{"formula": "orthorhombic Sb2Se3", "sg": "#62", "case": "neutral vacant Se site (VSe) (2-fold site), Sb-rich limit, 40-atom supercell", "xc": "PET-OMat-S+D3(BJ) (machine-learned potential)", "ΔEf [eV]": 1.22}
{"formula": "α-GeTe", "case": "neutral vacant Te site (VTe), (0001) biaxial strain ε = +1%, 32-atom cell, Te-rich limit", "xc": "MACE-MPA-0 (machine-learned potential)", "remark": "doubtful: it relaxed to a cell whose proportions differ from the given one's by over 8%", "ΔEf [eV]": 1.89}
{"formula": "ordered W0.75Mo0.25S2", "sg": "#187", "case": "neutral Mo antisite on the W site (MoW) (site 2 of 2), 48-atom cell, μi = μi(pure element)", "xc": "LAK", "remark": "doubtful: it includes the strain energy of another functional's geometry", "ΔEf [eV]": -0.25}
{"formula": "ordered In0.5Ga0.5Sb", "sg": "#8", "case": "neutral Sb antisite on the In site (SbIn), 36-atom cell, μi = μi(pure element)", "xc": "PET-OMat-S (machine-learned potential)", "ΔEf [eV]": 0.36}
{"formula": "GaS", "case": "neutral S vacancy in a sheet, 36-atom cell, S-rich", "xc": "PBEsol", "ΔEf [eV]": 2.81}
{"formula": "C49 HfGe2", "case": "neutral H at an interstitial site (H_i), Ge-rich limit, 30-atom supercell", "xc": "r²SCAN", "remark": "doubtful: it includes the strain energy of another functional's geometry", "ΔEf [eV]": 1.26}
{"formula": "VS2O8", "sg": "#146", "case": "neutral Li at an interstitial site (Li_i), 33-atom cell, μi = μi(pure element)", "xc": "r²SCAN+D3(BJ)", "remark": "doubtful: it includes the strain energy of another functional's geometry", "ΔEf [eV]": -5.82}
{"formula": "Sr2ZrSnO6", "sg": "#87", "case": "neutral vacant Sr site (VSr), 30-atom cell, μi = μi(pure element)", "xc": "PBE", "ΔEf [eV]": 8.69}
{"formula": "Al8P3As5", "sg": "R3m", "case": "neutral Al vacancy (site 3 of 8), 48-atom cell, from the pure elements", "xc": "PBE", "remark": "doubtful: it includes the strain energy of another functional's geometry", "ΔEf [eV]": 4.90}
{"formula": "GeBiSb3Te7", "sg": "#156", "case": "neutral Sb self-interstitial (Sb_i), 36-atom cell, μi = μi(pure element)", "xc": "PET-OMat-S (machine-learned potential)", "remark": "doubtful: it includes the strain energy of another functional's geometry", "ΔEf [eV]": 1.86}
{"formula": "Al2PAs", "sg": "Cm", "case": "neutral As vacancy, under -3.6% of biaxial strain in the (11-20) plane ({110} on the underlying cubic axes), 36-atom cell, from the pure elements", "xc": "PBE", "remark": "doubtful: it includes the strain energy of another functional's geometry", "ΔEf [eV]": 2.90}
{"formula": "Fe2AlB2", "sg": "Cmmm", "case": "neutral Fe-on-Al antisite, 25-atom cell, from the pure elements", "xc": "PBE", "ΔEf [eV]": 0.69}
{"formula": "Ti4MoN5", "sg": "#12", "case": "neutral vacant Ti site (VTi) (site 1 of 2), 30-atom cell, μi = μi(pure element)", "xc": "LDA", "remark": "doubtful: it includes the strain energy of another functional's geometry", "ΔEf [eV]": 3.97}
{"formula": "MgZn3O4", "sg": "Pm-3m", "case": "neutral O vacancy (next to 2 Mg and 4 Zn), 32-atom cell, from the pure elements", "xc": "MACE-MPA-0 (machine-learned potential)", "ΔEf [eV]": 5.28}
{"formula": "GaAl5AsP5", "sg": "Pmm2", "case": "neutral P-on-Al antisite (next to 4 P), 24-atom cell, from the pure elements", "xc": "r²SCAN", "remark": "doubtful: it includes the strain energy of another functional's geometry", "ΔEf [eV]": 3.50}
{"formula": "CaRh2", "sg": "Fd-3m", "case": "neutral O interstitial, 24-atom cell, Ca-rich", "xc": "PBEsol", "remark": "doubtful: it includes the strain energy of another functional's geometry", "ΔEf [eV]": -1.70}
{"formula": "ordered Si0.5Ge0.5", "sg": "#1", "case": "neutral vacant Si site (VSi) (site 4 of 5), Ge-rich limit, 30-atom supercell", "xc": "PBEsol", "remark": "doubtful", "ΔEf [eV]": 2.53}
{"formula": "ZnCdC2O6", "sg": "R-3", "case": "neutral C interstitial, 40-atom cell, from the pure elements", "xc": "PBE", "ΔEf [eV]": 4.07}
{"formula": "NiFe", "sg": "#166", "case": "neutral Ni antisite on the Fe site (NiFe), Ni-rich limit, 32-atom supercell", "xc": "PET-OMat-S (machine-learned potential)", "ΔEf [eV]": -0.20}
{"formula": "β-Ge3N4", "case": "neutral O at an interstitial site (O_i), Ge-rich limit, 28-atom supercell", "xc": "PBE", "remark": "doubtful: it includes the strain energy of another functional's geometry", "ΔEf [eV]": 1.22}
{"formula": "LuPd3", "sg": "#221", "case": "neutral vacant Pd site (VPd), Lu-rich limit, 32-atom supercell", "xc": "r²SCAN", "ΔEf [eV]": 0.48}
{"formula": "In2GaPAs2", "sg": "#156", "case": "neutral As antisite on the P site (AsP), 24-atom cell, μi = μi(pure element)", "xc": "PET-MAD-S 1.6 (machine-learned potential)", "ΔEf [eV]": -0.12}
{"formula": "YMo4N5", "sg": "#123", "case": "neutral vacant N site (VN) (4-fold site), 30-atom cell, μi = μi(pure element)", "xc": "PBEsol", "ΔEf [eV]": 2.84}
{"formula": "ε-GaSe", "case": "neutral Ga antisite on the Se site (GaSe) (site 1 of 2), Ga-rich limit, 32-atom supercell", "xc": "optB86b-vdW", "remark": "doubtful: it includes the strain energy of another functional's geometry", "ΔEf [eV]": 1.59}
{"formula": "ordered Ga0.5In0.5N", "sg": "#156", "case": "neutral vacant N site (VN) (next to 1 Ga and 3 In), 36-atom cell, μi = μi(pure element)", "xc": "PBEsol", "ΔEf [eV]": 1.55}
{"formula": "Mn6FeCu", "sg": "#200", "case": "neutral vacant Cu site (VCu), 32-atom cell, μi = μi(pure element)", "xc": "PBE", "remark": "doubtful", "ΔEf [eV]": 0.79}
{"formula": "K2GeAs2", "sg": "#72", "case": "neutral vacant As site (VAs), 30-atom cell, μi = μi(pure element)", "xc": "r²SCAN+D3(BJ)", "remark": "doubtful: it includes the strain energy of another functional's geometry", "ΔEf [eV]": 1.81}
{"formula": "SnPtSSe3", "sg": "P3m1", "case": "neutral Sn-on-Se antisite (site 3 of 3), 24-atom cell, from the pure elements", "xc": "optB88-vdW", "remark": "doubtful: it includes the strain energy of another functional's geometry", "ΔEf [eV]": 0.61}
{"formula": "ordered In0.5Al0.5P0.75As0.25", "sg": "#38", "case": "neutral In antisite on the Al site (InAl) (next to 4 P), 32-atom cell, μi = μi(pure element)", "xc": "MACE-MPA-0 (machine-learned potential)", "ΔEf [eV]": 0.71}
{"formula": "Ba2ZrSnO6", "sg": "P4/mmm", "case": "neutral H interstitial, 30-atom cell, from the pure elements", "xc": "SevenNet-0 (machine-learned potential)", "ΔEf [eV]": 0.84}
{"formula": "Ti2HfCN2", "sg": "#107", "case": "neutral Ti antisite on the Hf site (TiHf), 30-atom cell, μi = μi(pure element)", "xc": "PBEsol", "ΔEf [eV]": 0.17}
{"formula": "HfZrN2", "sg": "P4/mmm", "case": "neutral N vacancy (next to 4 Hf and 2 Zr), under +1% of biaxial strain in the (001) plane, 32-atom cell, from the pure elements", "xc": "r²SCAN+rVV10", "ΔEf [eV]": 3.55}